First-principles data

Compound & System & Method & Remark & Y 3d5/2 BE shift from the substrate signal [eV] \\
\hline
bixbyite-phase Y$_2$O$_3$ (111) surface after fluorination (3.1 × 10¹⁴ bridging F atoms/cm²) & surface Y atom (bonded to 5 O, and to 2 O of the adsorbate; 1.4 Å below the adsorbate-free surface's top heavy atom) beside reacted acetylacetone (enol) (split into C5H7O2 (on Y) and H (on O)), adsorbed at a surface density of 0.52 × 10¹⁴ per cm² & HSE06 ΔSCF on r²SCAN+rVV10 geometries & its lab check passed, but had no case like this; other products may be lower; less sure for a transition metal in a compound & 0.53 \\